Calculated properties

## Mo(110) + (2×1)-O(3-fold hollow) at θ = 1/2, reaction MoO2Cl2 → MoO2Cl* + Cl* at a full inhibitor layer of butanethiol (bound by BuSH → C4H9S* + ½ H2; 5.0 per nm²), 1.82 nm² cell, gas at 10 Pa
transition-state theory on optB88-vdW//r2SCAN+rVV10 results
remark: not checked against measurements; from a constrained structure, not a true saddle; the inhibitors move aside, over an unknown barrier; the product can fall back, so it assumes a further step that takes 1 s; the top may be a constrained point on the way into the layer; with estimated vibrations
log10 of the net rate per site in s⁻¹ at 250 °C, for this reaction in the absence of competing ones: -16.5
log10 of the net rate per site in s⁻¹ at 400 °C, for this reaction in the absence of competing ones: -16.1
log10 of the net rate per site in s⁻¹ at 550 °C, for this reaction in the absence of competing ones: -15.8

## a-HfO2 (6.7 OH/nm²), reaction O-H* + HfCp(NMe2)3 → O-Hf(C5H5)(NMe2)2* + HNMe2 (HfCp(NMe2)3 = (cyclopentadienyl)tris(dimethylamido)hafnium) at a full inhibitor layer of 1,3-dimethylimidazol-2-ylidene (bound by IMe + H* → C5H9N2*; 0.8 per nm²), 1.19 nm² cell, gas at 10 Pa
transition-state theory on optB88-vdW//r2SCAN+rVV10 results
remark: not checked against measurements; from a constrained structure, not a true saddle; one patch of a glass that a learned potential made; the rate leaves out the wait in a deeper state, so may be far too fast; the top may be a constrained point on the way into the layer; with estimated vibrations
log10 of the net rate per site in s⁻¹ at 250 °C, for this reaction in the absence of competing ones: 3.2
log10 of the net rate per site in s⁻¹ at 350 °C, for this reaction in the absence of competing ones: 1.8

## a-SiO2 (4.1 OH/nm²), reaction O-H* + Mn(iPr-amd)2 → O-Mn(iPr-amd)* + HiPr-amd (Mn(iPr-amd)2 = bis(N,N'-diisopropylacetamidinato)manganese), 1.45 nm² cell, gas at 10 Pa
transition-state theory on r2SCAN+rVV10 results
remark: not checked against measurements; an upper limit; one patch of a glass that a learned potential made; the slab has a lower form
Arrhenius activation energy for product desorption into the gas phase at 250 °C: 1.70 eV
log10 of the pre-exponential factor for product desorption in s⁻¹ at 250 °C: 19.8
log10(k_des/s⁻¹) of the gaseous product at 250 °C: 3.5

## bare W(110), Si2Cl6 adsorbed on a full inhibitor layer of aniline (bound by aniline → C6H6N* + ½ H2; 2.7 per nm²), 1.48 nm² cell
transition-state theory on r2SCAN+rVV10 results
remark: not checked against measurements; with estimated vibrations
log10 A (s⁻¹), molecular desorption, 400 °C: 16.9

## amorphous MoO3 with 4.1 OH per nm² (a model of molybdenum's native oxide), H2O adsorbed on a full inhibitor layer of ethanol (bound by EtOH + OH* → C2H5O* + H2O; 3.4 per nm²), 1.46 nm² cell, gas at 10 Pa
transition-state theory on rev-vdW-DF2//r2SCAN+rVV10 results
remark: r2SCAN+rVV10 missed its lab check on layers' densities and losses; one patch of a glass that a learned potential made
log10(equilibrium coverage) of the molecularly adsorbed species at 250 °C, as a fraction of sites and with reactions neglected: -9.3

## (111)-oriented TiN terminated by a full monolayer of NH instead of the next plane of nitrogen, bis(cyclopentadienyl)ruthenium adsorbed, 0.93 nm² cell
optB88-vdW//r2SCAN+rVV10 results
remark: not checked against measurements
ΔE_ads for the molecularly adsorbed state (negative = stable): -0.71 eV

## bare (111) face of copper, (ethylcyclopentadienyl)(pyrrolyl)ruthenium adsorbed on a full inhibitor layer of aniline (bound by aniline → C6H6N* + ½ H2; 5.4 per nm²), less one molecule per cell,, 1.48 nm² cell
transition-state theory on r2SCAN+rVV10 results
remark: not checked against measurements; with estimated vibrations
log10 of the first-order rate constant for molecular desorption in s⁻¹ at 150 °C: 12.2

## bare cubic TaN(100), distorted versus amorphous HfO2 with 6.7 OH per nm², initial uptake of tetrakis(dimethylamido)hafnium with no inhibitor, precursor at 10 Pa
transition-state theory on rev-vdW-DF2//r2SCAN+rVV10 (no better than guessing on published processes) results
remark: this method missed its lab check on sticking probabilities; first steps on ideal surfaces, not a film's selectivity; one patch of a glass that a learned potential made; this approach missed its lab check on selectivity; uptake on TaN(100) may be too high
decimal log of the ratio of uptake rates on TaN(100) and on HfO2 at 150 °C: 0.0
decimal log of the ratio of uptake rates on TaN(100) and on HfO2 at 250 °C: 0.0
decimal log of the ratio of uptake rates on TaN(100) and on HfO2 at 350 °C: 0.2

## non-crystalline Al2O3 with an areal fluorine density of 7.2 atoms nm⁻², reaction MoCl5 → MoCl4* + Cl*, 1.11 nm² cell
HSE06-D3(BJ)//r2SCAN+rVV10 results
remark: r2SCAN+rVV10 missed its lab check on barriers; includes a rearrangement of the surface; one patch of a glass that a learned potential made; the adsorbed molecule has a nearly broken bond; the saddle may be that of another motion; the slab has a lower form
ETS − EIS, with the adsorbed state as initial state (IS): 1.32 eV

## bare (0001) face of ruthenium, HfCl4 adsorbed on a full inhibitor layer of 1-hexene (bound by BuCHCH2 → C6H11* + ½ H2; 4.4 per nm²), less one molecule per cell,, 1.57 nm² cell
transition-state theory on optB88-vdW//r2SCAN+rVV10 results
remark: not checked against measurements; it binds more strongly between the inhibitors; rates may be too high at low temperature; with estimated vibrations
Arrhenius activation energy for molecular desorption (250 °C): 0.79 eV
log10 of the first-order rate constant for molecular desorption in s⁻¹ at 150 °C: 7.0
log10 of the first-order rate constant for molecular desorption in s⁻¹ at 250 °C: 8.8
log10 of the first-order rate constant for molecular desorption in s⁻¹ at 350 °C: 10.1

## clean (100) surface of TiC, reaction Ru(EtCp)2 → Ru(EtCp)* + EtCp* (Ru(EtCp)2 = bis(ethylcyclopentadienyl)ruthenium), 1.21 nm² cell
rev-vdW-DF2//r2SCAN+rVV10 results
remark: not checked against measurements
ΔE, separated reactants → adsorbed products, annealed surface: -0.61 eV

## amorphous WO3 with 4.1 OH per nm² (a model of tungsten's native oxide), MoCl5 adsorbed on a full inhibitor layer of 3-hexyne (bound by hexyne + H* → C6H11*; 2.7 per nm²), less one molecule per cell,, 1.46 nm² cell, gas at 10 Pa
transition-state theory on r2SCAN+rVV10 results
remark: not checked against measurements; one patch of a glass that a learned potential made; with estimated vibrations
log10(equilibrium coverage) of the molecularly adsorbed species at 400 °C, as a fraction of sites and with reactions neglected: -7.7

## a-InGaZnO4 (6.9 OH/nm²), reaction Ru(tmm)(CO)3 → Ru(tmm)(CO)2* + CO (Ru(tmm)(CO)3 = tricarbonyl(trimethylenemethane)ruthenium) at a full inhibitor layer of aniline (bound by aniline + OH* → C6H6N* + H2O; 4.3 per nm²), 1.16 nm² cell, gas at 10 Pa
transition-state theory on rev-vdW-DF2//r2SCAN+rVV10 results
remark: not checked against measurements; from a constrained structure, not a true saddle; one patch of a glass that a learned potential made; the slab has a lower form; with estimated vibrations
log10[k(250 °C)/s⁻¹] for the adsorbed precursor state reacting: -30.7

## silicon (100)-(2×1) surface in which every dimer carries one NH2 group and one hydrogen atom (NH2 always on the same side of the row), reaction Ru(dmbd)(CO)3 → Ru(dmbd)(CO)2* + CO (Ru(dmbd)(CO)3 = tricarbonyl(2,3-dimethylbutadiene)ruthenium), 1.18 nm² cell, gas at 10 Pa
transition-state theory on r2SCAN+rVV10 results
remark: this method missed its lab check on sticking probabilities
log10 of the net rate per site in s⁻¹ at 150 °C, for this reaction in the absence of competing ones: -13.8
log10 of the net rate per site in s⁻¹ at 250 °C, for this reaction in the absence of competing ones: -11.4
log10 of the net rate per site in s⁻¹ at 350 °C, for this reaction in the absence of competing ones: -9.7
log10 of the net rate per site in s⁻¹ at 450 °C, for this reaction in the absence of competing ones: -8.4

## bare NiAl(110), reaction [C6H6N]* + Ru(EtCp)2 → EtCp* + [C6H6N]Ru(EtCp) (Ru(EtCp)2 = bis(ethylcyclopentadienyl)ruthenium) at a full inhibitor layer of aniline (bound by aniline → C6H6N* + ½ H2; 4.3 per nm²), less one molecule per cell,, 0.92 nm² cell
r2SCAN+rVV10 results
remark: not checked against measurements; a higher saddle may lie on the way; a lower path may exist; from a constrained structure, not a true saddle
ΔE‡ relative to the separated reactants: 3.32 eV

## β-Si3N4(0001) with 6.0 OH and 6.0 NH per nm², carrying the product of O-H* + Ru(dmpd)2 → O-Ru(dmpd)* + Hdmpd, reaction Ru(dmpd)* + H2 → RuH(dmpd)* + H* (with that H on an atom that held the fragment), 1.50 nm² cell, gas at 10 Pa
transition-state theory on HSE06-D3(BJ)//r2SCAN+rVV10 results
remark: not checked against measurements; the precursor's own reaction is doubtful; the product can fall back, so it assumes a further step that takes 1 s; the slab has a lower form
log10 of the net rate per site in s⁻¹ at 150 °C, for this reaction in the absence of competing ones: -12.3
log10 of the net rate per site in s⁻¹ at 250 °C, for this reaction in the absence of competing ones: -12.0
log10 of the net rate per site in s⁻¹ at 350 °C, for this reaction in the absence of competing ones: -11.9
log10 of the net rate per site in s⁻¹ at 450 °C, for this reaction in the absence of competing ones: -11.7

## wz-CoO(0001) with 5.7 bridging OH nm⁻², as a model of the native oxide on cobalt, reaction O-H* + MoO2Cl2 → O-MoO2Cl* + HCl at a full inhibitor layer of butanethiol (bound by BuSH + OH* → C4H9S* + H2O; 5.7 per nm²), less one molecule per cell,, 1.40 nm² cell, gas at 10 Pa
transition-state theory on r2SCAN+rVV10 results
remark: not checked against measurements; from a constrained structure, not a true saddle; its electronic state is in doubt; the top may be a constrained point on the way into the layer; with estimated vibrations
Arrhenius activation energy for reaction from the adsorbed state (400 °C): 0.19 eV
log10 of the pre-exponential factor for the reaction from the adsorbed state in s⁻¹ at 400 °C: 12.2
log10[k(400 °C)/s⁻¹] for the adsorbed precursor state reacting: 10.8
log10 of the reactive sticking coefficient at 400 °C: -3.0

## hydroxylated hexagonal La2O3(0001), with 10.0 OH per nm², reaction O-H* + Ru(EtCp)2 → O-Ru(EtCp)* + EtCpH (Ru(EtCp)2 = bis(ethylcyclopentadienyl)ruthenium) at a full inhibitor layer of butanethiol (bound by BuSH + OH* → C4H9S* + H2O; 5.8 per nm²), less one molecule per cell,, 1.20 nm² cell
rev-vdW-DF2//r2SCAN+rVV10 results
remark: not checked against measurements; from a constrained structure, not a true saddle; the slab has a lower form; the surface has many forms, and lower ones may exist
ΔE‡ relative to the separated reactants: 6.47 eV
ETS − EIS, with the adsorbed state as initial state (IS): 7.20 eV
increase in TS energy caused by the inhibitor, relative to the uninhibited surface, each at its best site: 5.02 eV

## bare (111) face of platinum, H2O adsorbed on a full inhibitor layer of acetic acid (bound by AcOH → C2H3O2* + ½ H2; 7.2 per nm²), 1.67 nm² cell
transition-state theory on optB88-vdW//r2SCAN+rVV10 results
remark: r2SCAN+rVV10 missed its lab check on layers' densities and losses; includes a rearrangement of the surface
Arrhenius activation energy for molecular desorption (250 °C): 0.46 eV
log10 of the first-order rate constant for molecular desorption in s⁻¹ at 150 °C: 10.5
log10 of the first-order rate constant for molecular desorption in s⁻¹ at 250 °C: 11.6
log10 of the first-order rate constant for molecular desorption in s⁻¹ at 350 °C: 12.3
log10 of the first-order rate constant for molecular desorption in s⁻¹ at 450 °C: 12.8

## bare (111) face of rhodium, reaction Hf(NMe2)4 → C8H23HfN4* + H* (by C-H scission; Hf(NMe2)4 = tetrakis(dimethylamido)hafnium), 0.99 nm² cell
r2SCAN+rVV10 results
remark: this method missed its lab check on barriers; crowded by its periodic images; r2SCAN+rVV10's magnetism here may be an artefact
ETS − EIS, with the adsorbed state as initial state (IS): 0.43 eV
ΔE‡ relative to the separated reactants: -3.63 eV

## bare (0001) face of cobalt, reaction Hf(NEtMe)4 → Hf(NEtMe)3* + NEtMe* (Hf(NEtMe)4 = tetrakis(ethylmethylamido)hafnium), 1.47 nm² cell, gas at 10 Pa
transition-state theory on optB88-vdW//r2SCAN+rVV10 results
remark: r2SCAN+rVV10 missed its lab check on sticking probabilities; crowded by its periodic images; from a constrained structure, not a true saddle; with estimated vibrations
log10 of the net rate per site in s⁻¹ at 150 °C, for this reaction in the absence of competing ones: 4.1
log10 of the net rate per site in s⁻¹ at 250 °C, for this reaction in the absence of competing ones: 4.1
log10 of the net rate per site in s⁻¹ at 350 °C, for this reaction in the absence of competing ones: 4.0
log10 of the net rate per site in s⁻¹ at 450 °C, for this reaction in the absence of competing ones: 1.8

## amorphous TiO2 with 4.1 OH per nm², carrying the product of O-H* + Ru(cymene)(chd) → O-Ru(cymene)(chd·H)*, reaction Ru(cymene)(chd·H)* + H2 → RuH(cymene)(chd·H)* + H* (with that H on an atom that held the fragment, and then RuC16H24 leaves to the gas), 1.46 nm² cell
r2SCAN+rVV10 results
remark: one patch of a glass that a learned potential made
bond distance of the new H-O bond in the final state: 0.99 Å
bond distance of the new Ru-H bond in the final state: 1.60 Å

## clean NiSi(010) (Pnma setting, b the shortest axis), reaction [C6H5N]H* + Hf(NMe2)4 → [C6H5N]Hf(NMe2)3* + HNMe2 (Hf(NMe2)4 = tetrakis(dimethylamido)hafnium) at a full inhibitor layer of aniline (bound by aniline → C6H6N* + H*; 2.7 per nm²), 1.13 nm² cell
optB88-vdW//r2SCAN+rVV10 results
remark: not checked against measurements; an unconfirmed saddle; other bonds change too; the slab has a lower form
ΔE‡ relative to the separated reactants: 0.05 eV
ETS − EIS, with the adsorbed state as initial state (IS): 1.37 eV

## bare Mo(110) versus hydroxylated monoclinic HfO2(-111), with 2.3 terminal OH and 2.3 bridging OH per nm², initial uptake of MoCl5 with no inhibitor, precursor at 10 Pa
transition-state theory on r2SCAN+rVV10 (no better than guessing on published processes) results
remark: this method missed its lab check on sticking probabilities; first steps on ideal surfaces, not a film's selectivity; this approach missed its lab check on selectivity; uptake on Mo(110) may be too high; uptake on crystalline HfO2 may be too high
log10 of the uptake rate on Mo(110) over that on crystalline HfO2 (250 °C): 0.0
log10 of the uptake rate on Mo(110) over that on crystalline HfO2 (400 °C): 0.0
log10 of the uptake rate on Mo(110) over that on crystalline HfO2 (550 °C): 0.0

## θ-TaN(0001) with a complete NH layer occupying the sites of the next N layer, reaction N-H* + Ru(EtCp)2 → N-Ru(EtCp)* + EtCpH (Ru(EtCp)2 = bis(ethylcyclopentadienyl)ruthenium), 0.89 nm² cell, gas at 10 Pa
transition-state theory on optB88-vdW//r2SCAN+rVV10 results
remark: r2SCAN+rVV10 missed its lab check on sticking probabilities; a structure isn't fully relaxed; crowded by its periodic images; its electronic state is in doubt
log10 of the net rate per site in s⁻¹ at 150 °C, for this reaction in the absence of competing ones: -24.3
log10 of the net rate per site in s⁻¹ at 250 °C, for this reaction in the absence of competing ones: -19.5
log10 of the net rate per site in s⁻¹ at 350 °C, for this reaction in the absence of competing ones: -16.3
log10 of the net rate per site in s⁻¹ at 450 °C, for this reaction in the absence of competing ones: -14.0

## hydroxylated wurtzite ZnO(0001) (5.6 bridging OH/nm²), reaction [C6H6N]* + MoCl5 → Cl* + [C6H6N]MoCl4 at a full inhibitor layer of aniline (bound by aniline + OH* → C6H6N* + H2O; 4.9 per nm²), less one molecule per cell,, 1.44 nm² cell
optB88-vdW//r2SCAN+rVV10 results
remark: not checked against measurements; from a constrained structure, not a true saddle; the polar slab has an unscreened field; the reference layer relaxed to a lower form
ΔE‡ relative to the separated reactants: 0.59 eV